## single Zr adatom on L12-Al3Zr(111) with mixed Al/Zr termination, ideal cut
r2SCAN results
remark: not checked against measurements; its lowest form is Zr on Al's site plus Al adatom; uses lower magnetic states in which it wasn't relaxed
effective formation energy (against the bulk, stoichiometric crystal at 300 °C): 2.59 eV